NaNO$_2$ [Imm2], under biaxial strain of +0.5% in the (010) plane
functional: DFT (r2SCAN)
remark: doubtful
hole conductivity effective mass (directional harmonic mean): 8.989 m_0

fluorite-type Al$_2$Pt [Fm$\bar{3}$m]
functional: DFT-PBEsol
electron mean free path at 300 K: 13.45 nm

intermetallic TiAgAl [I4mm], with the lattice vectors of TiCuAl
functional: DFT-PBEsol
intrinsic resistivity at 300 K: 12.2 μΩ·cm

AlIn$_2$P$_2$As [I$\bar{4}$m2], with the lattice vectors of In$_2$GaP$_2$As
functional: LAK
calculated band-gap energy: 1.92 eV

Al3P2N [Cmc21]
functional: DFT-PBE
hole conductivity effective mass (directional harmonic mean): 0.594 m_0
mixing enthalpy with respect to P63mc AlN and P63mc AlP: 105.4 meV/atom

HfZr$_2$NbN$_4$ (hafnium zirconium niobium nitride) [P$\bar{6}$m2]
functional: PET-OMAD-S (machine-learned potential)
V/N: 11.3 Å^3/atom

antifluorite Li$_2$S [Fm$\bar{3}$m]
functional: PET-OMat-S (machine-learned potential)
mean phonon thermal conductivity κ$_{ph}$ at a temperature of 300 K: 11.44 W/m·K
average κ$_L$ at 300 K (isotopically pure): 11.91 W/m·K

Al3BN2P2 [P-4m2]
functional: DFT (LDA)
remark: doubtful: the gap is so narrow that the bands may be inverted
m$_e$*: 0.36 m_0